Simulation summary

clean In₂O₃(111) (bixbyite, space group Ia-3), surface O atom (bonded to 3 In, and to Hf of the adsorbate; 0.1 Å above the adsorbate-free surface's top heavy atom) beside the adsorbed product of the step HfCl4 → HfCl3* + Cl*, coverage = 0.56/nm2 by r²SCAN+rVV10 (remark: the product may have lower forms) => length of the shortest oxygen–indium bond 2.19 Å, maximum bond distance r_max(O–In) 2.39 Å, O–Hf(ads) bond length 2.11 Å